formula & case & functional & remark & result \\
\hline
the gas-phase reaction Zr(NEtMe)4 + NH3 → Zr(NH2)(NEtMe)3 + HNEtMe & - & r²SCAN-D4//PBE0-D3(BJ) & not checked against measurements; the barrier from the reactants' complex may be much higher & ΔH‡ (298 K), one step, relative to separated reactants 9.0 kJ/mol \\
gas-phase reaction Si(NHtBu)4 → Si(NH2)(NHtBu)3 + Me2C=CH2 & - & ωB97M(2)//PBE0-D3(BJ) & not checked against measurements & one-step activation enthalpy at 298 K 280.0 kJ/mol \\
gas-phase reaction SiMe2(OMe)2 + NH3 → SiMe2(NH2)(OMe) + MeOH & - & ωB97M(2)//PBE0-D3(BJ) & not checked against measurements; the barrier from the reactants' complex may be much higher & ΔH‡ (298 K), one step, relative to separated reactants 132.9 kJ/mol \\
gas-phase reaction Si(CH3)2(N(CH3)2)2 + Si(O)(OSiH3)3 → Si(CH2)(CH3)(N(CH3)2)2 + Si(OH)(OSiH3)3 & second reactant: a molecular model of a non-bridging oxygen, which is an Si-O radical; surface modeled: silica & PBE0-D3(BJ)//ωB97X-D3(BJ) & not checked against measurements & ΔH‡(298 K) relative to separated reactants on the doublet surface -41.2 kJ/mol \\
gas-phase reaction MoO2Br2 + SiF(OH)(OSiH3)2 → MoO(OSiF(OSiH3)2)(OH)Br2 & second reactant: a molecular model of a silanol beside a fluoride; surface modeled: silica & r²SCAN-D4//ωB97X-D3(BJ) & not checked against measurements & enthalpy barrier at 298 K with respect to the free reactants on the singlet potential energy surface 47.6 kJ/mol \\
gas-phase reaction SiMe3(O2CH) → SiHMe3 + CO2 & - & r²SCAN-D4//PBE0-D3(BJ) & not checked against measurements & one-step activation enthalpy at 298 K 211.5 kJ/mol \\
gas-phase reaction Ir(iPr-amd)(chd) + NH3 → Ir(NH2)(chd) + HiPr-amd & chd: 1,3-cyclohexadiene, iPr-amd: N,N'-diisopropylacetamidinato & PBE0-D3(BJ)//ωB97M-V & not checked against measurements; the saddle lies below the separated products; the barrier from the reactants' complex may be much higher & ΔH‡ (298 K), one step, relative to separated reactants 24.1 kJ/mol \\
gas-phase reaction BH2(NMe2) → BH3 + MeN=CH2 & - & r²SCAN-D4//ωB97M-V & not checked against measurements; the saddle lies below the separated products & one-step activation enthalpy at 298 K 222.5 kJ/mol \\